DFT results

DFT-r2SCAN gives Sc$_4$SiSeS$_2$ in P2/m a nearest-neighbour bond length d(Sc–S) of 2.61 Å, a nearest-neighbour bond length d(Sc–Si) of 2.63 Å and a nearest-neighbour bond length d(Sc–Se) of 2.72 Å.
r2SCAN+rVV10 gives Tl$_2$HfO$_3$ in P2$_1$/m an E$_{form}$ of -2.21 eV/atom.
r2SCAN+U+rVV10 predicts that NiO$_2$ (nickel dioxide) in R$\bar{3}$m has an effective mass of holes in the a–b plane of 2.8 m₀ and a c-axis hole mass m$_h$,c of 5.5 m₀.
r2SCAN+SOC predicts that KHS$_3$ in P2$_1$ has a valence-band spin splitting Δ$_v$ of 0.00 meV and an energy separation of the spin-split conduction bands of 0.00 meV.
r2SCAN+rVV10 predicts that CuAsCl in R$\bar{3}$m has a conduction-band effective mass parallel to the ab plane of 0.17 m₀ and an effective mass of electrons along the crystallographic c axis of 1.0 m₀.
r2SCAN+rVV10 predicts that K2PuBr4Cl2 in C2/m has a mean atomic volume of 32.2 Å^3/atom.
DFT-r2SCAN predicts that La$_5$Mg$_2$Ru$_3$ in I2$_1$3 has a Mg-site V$_{zz}$ of 2.05 ×10²¹ V/m², an EFG asymmetry parameter η at the Mg site of 0.00, a magnitude of the Mg quadrupole coupling constant of 9.87 MHz, a Mg NQR frequency ν$_{NQR}$ (highest line) of 2.96 MHz, a Ru-site V$_{zz}$ of -14.1 ×10²¹ V/m² and an EFG asymmetry parameter η at the Ru site of 0.51.
DFT-r2SCAN predicts that LaMgCu$_2$Al in I$\bar{4}$m2 has a width of the hyperbolic region of 0.00 eV and an average interband contribution to Im(ε) in the 800–2500 nm range of 39.
r2SCAN+rVV10 predicts that FrRaBi in Pnma has a Fr-site V$_{zz}$ of 8.77 ×10²¹ V/m², an EFG asymmetry parameter η at the Fr site of 0.61, a Ra-site V$_{zz}$ of 10.2 ×10²¹ V/m², an EFG asymmetry parameter η at the Ra site of 0.37, a Bi-site V$_{zz}$ of 5.76 ×10²¹ V/m² and an EFG asymmetry parameter η at the Bi site of 0.11.
DFT-r2SCAN gives Cu2GeTeS2 in Imm2 a K/μ of 2.15, a speed of sound (longitudinal) of 4.70 km s⁻¹, a transverse elastic wave velocity v$_t$ of 2.52 km s⁻¹, an average sound velocity of 2.81 km s⁻¹, a Debye temperature θ$_D$ of 304 K and a κ$_L$,min of 0.72 W/m-K.
DFT-r2SCAN gives FeNi$_4$Pt$_4$ in I4/mmm a mean atomic volume of 13.1 Å^3/atom.
r2SCAN+SOC predicts that Cs4Sr3Br10 in I4/mmm has a r2SCAN band gap with spin-orbit coupling of 4.89 eV.